First-principles data

| formula | space group | system | method | result |
|---|---|---|---|---|
| SnGe5 | P-4m2 | - | r²SCAN | density of states within about 0.4 eV of the Fermi level 0.043 states/eV per atom |
| Nb2Mo3 | Fmmm | - | optB86b-vdW | density of states within about 0.4 eV of the Fermi level 0.571 states/eV per atom |
| Zr4Ta4AgAu3 | I4mm | - | PBEsol | density of states within about 0.4 eV of the Fermi level 0.816 states/eV per atom; shear modulus (Hill average) 60.01 GPa; Young's modulus (Hill average) 160.1 GPa; highest zone-centre vibration of the computed cell 201.0 cm⁻¹; energy of mixing from ZrTaAg and ZrTaAu in the P4/nmm structure -3.308 meV/atom; Poisson's ratio (Hill average) 0.334 |
| HfScB4 | P6/mmm | 2/2 superlattice | LDA | density of states within about 0.4 eV of the Fermi level 0.208 states/eV per atom |
| SnZr3STe7 | P3m1 | -1.2% biaxial strain in the (0001) plane | MS2 | density of states within about 0.4 eV of the Fermi level 0.317 states/eV per atom |
| Co2NiSi3P6 | C2 | (010) plane strained biaxially by -2.4% | r²SCAN | density of states within about 0.4 eV of the Fermi level 0.453 states/eV per atom; energy relative to the unstrained cell 8.341 meV/atom; mean in-plane stress, positive in tension -3.438 GPa |
| Ir6Zn3Al2Ga | Immm | +1.2% shear deformation between [001] and [010] | HSE06 | density of states within about 0.4 eV of the Fermi level 0.194 states/eV per atom; energy relative to the unstrained cell 0.838 meV/atom; shear stress 1.646 GPa |
| Ti6In2ON | Fm-3m | - | WC | density of states within about 0.4 eV of the Fermi level 1.216 states/eV per atom |